First-principles data

When neutral Bi on the Fe site in BiFe₂Ba₃O₉ (space group P-3m1, trigonal) (30-site supercell) is calculated with PBEsol+DMFT, the largest lasting moment of a d shell in the paramagnet is 4.494 μB and the largest instantaneous moment of a d shell is 4.549 μB.
When NiRh₃Mg₄ (space group R-3m, rhombohedral) is calculated with r2SCAN+rVV10, the density of states within about 0.4 eV of the Fermi level is 0.510 states/eV per atom.
When a (11-20) slab of Al₂Ga₃PSb₄ (space group R3m, rhombohedral) (d_slab = 8.5 Å) is calculated with DFT-PBEsol, the calculated band gap is 0.70 eV.
When MnW₃V₄ (space group P4/mmm, tetragonal) is calculated with DFT (r2SCAN), the calculated band gap is 0.00 eV.
When K2Rb3AuO2Te (space group Pmm2) is calculated with PBEsol+D3(BJ), the volume is 30.0 Å³/atom.
When A15 V3Pd (space group Pm-3n) is calculated with SevenNet-0 (machine-learned potential), the elastic constant C11 is 193.9 GPa, the elastic constant C12 is 214.2 GPa and the elastic constant C44 is 46.04 GPa.
When Sn replacing Al in β-TiAl₂O₅ (1/12 substitution) is calculated with hybrid DFT (HSE06), the calculated widest gap near the Fermi level is 4.085 eV, the calculated gap between filled and empty levels is 0.164 eV and the largest spin moment on one atom is 0.778 μB.
When In₂Ag₁₃ (space group P-1, triclinic) is calculated with TM, the calculated band gap is 0.00 eV.